rVV10 run on NOCl (P2_1/c), at 2 GPa finished: calculated smallest direct gap = 1.601 eV
DFT-HSE06 run on B2NP (P3m1), +3% biaxial strain in the (10-10) plane, other dimensions held finished: calculated smallest direct gap = 1.458 eV, energy relative to the unstrained cell = 29.07 meV/atom, mean in-plane stress, positive in tension = 16.99 GPa
optB86b-vdW run on BeH2 (I-42d), -3.6% uniaxial strain along [100] finished: calculated smallest direct gap = 5.727 eV
DFT-HSE06 run on InGaAl2N4 (C2/m), at 12 GPa finished: calculated smallest direct gap = 3.936 eV
DFT-HSE06 run on Mg2Zn3S3Te2 (R3m), -1% uniaxial strain along [1-100] finished: calculated smallest direct gap = 1.516 eV, energy relative to the unstrained cell = 0.523 meV/atom, uniaxial stress, positive in tension = -0.676 GPa
TASK run on ScIn2AlN4 (Cmmm), -3% uniaxial strain along [001] finished: calculated smallest direct gap = 1.841 eV
HSE12 run on hexagonal InGaO3 (P63/mmc), +2.25% shear strain between [0001] and [11-20] finished: calculated smallest direct gap = 4.026 eV [measured: unstrained InGaO3 (β-Ga2O3 type, C2/m): band gap = 3.3 eV (approximate)]
GW (G₀W₀@PBEsol) run on AlTe (R-3m), -1.5% biaxial strain in the (0001) plane finished: calculated smallest direct gap = 2.836 eV
DD-RSH-CAM run on Zr2GeTiO8 (I-4), on the lattice of Zr2GeSiO8 finished: calculated smallest direct gap = 6.744 eV
DFT-HSE06 run on SrGaAlS4 (P4/nbm) finished: calculated smallest direct gap = 4.082 eV, hole mass (harmonic mean over directions) = 0.862 m_e, shear modulus (Hill average) = 22.78 GPa, Young's modulus (Hill average) = 56.55 GPa, elastic constant C11 = 57.81 GPa, elastic constant C12 = 20.67 GPa
GW (G₀W₀@r2SCAN) run on Ba3Mg2Cu2P4 (P-3m1) finished: calculated smallest direct gap = 1.256 eV
evGW@r2SCAN run on Ca2Ga2Se5 (P-3m1), on the lattice of Ca2Al2Se5 finished: calculated smallest direct gap = 1.659 eV
r2SCAN+D3(BJ)-ATM run on LaAlB2O6 (R-3) finished: calculated smallest direct gap = 5.364 eV
vdW-DF-cx run on SrN3Br (P2_1/m) finished: calculated smallest direct gap = 3.632 eV
GW (G₀W₀@HSE06) run on SrCa2F6 (P-31m) finished: calculated smallest direct gap = 11.00 eV
DFT-HSE06 run on HgZnSeS (Cc), +2.4% uniaxial strain along [010], other dimensions held finished: calculated smallest direct gap = 1.128 eV, energy relative to the unstrained cell = 4.263 meV/atom, uniaxial stress, positive in tension = 2.305 GPa
WC run on hexagonal La2O3 (P-3m1), +0.75% uniaxial strain along [1-100] finished: calculated smallest direct gap = 3.898 eV [measured: La2O3 (C-form, Ia-3): optical gap = 5.6 eV (film, onset of strong absorption, UV absorption edge)]
r2SCAN50 run on MgCu2SnSeTe3 (Cm) finished: calculated smallest direct gap = 3.072 eV
SOGGA run on PbLa2TiO6 (P2_1/c) finished: calculated smallest direct gap = 1.953 eV
RS-DDH run on GeBi2Se4 (R-3m) finished: calculated smallest direct gap = 0.666 eV
DFT-HSE06 run on ordered CaAs0.25P2.75 (P1), -2% biaxial strain in the (100) plane finished: calculated smallest direct gap = 2.000 eV
GW (G₀W₀@r2SCAN) run on Sr2SiO4 (P2_1/m), at 4 GPa finished: calculated smallest direct gap = 7.378 eV
DFT-HSE06 run on Sr2YBiO6 (C2/m) finished: calculated smallest direct gap = 3.761 eV
TM run on ordered Cd0.5Zn0.5Te (I-42d) finished: calculated smallest direct gap = 1.255 eV